Calculated properties

Co5 W1 (space group Cmmm) by PBEsol => DOS within ~0.4 eV of EF 1.268 states/eV per atom, electron spin polarization in an energy window around EF -21.55 %